DFT results

crystal; case; theory; remark; segregation energy relative to the film midplane, with E_seg < 0 meaning segregation is favourable [eV per Nd]
freestanding (100)-oriented Hf0.5Zr0.5O2 thin film 6 cation layers thick, cut from the ferroelectric orthorhombic Pca2_1 phase; c as polar axis, alternating Hf and Zr planes, 1×2 cell, no passivation, 2 Nd for Hf with 1 O vacancy per cell of 51 Å², dopants in the sub-surface cation layer at the face lower in vacuum level before doping; PBEsol on r2SCAN+rVV10 geometries; "the same calculation in r2SCAN+rVV10 missed its lab check; the doped film is only metastable; the doped film is only metastable with the dopants in the middle"; -0.019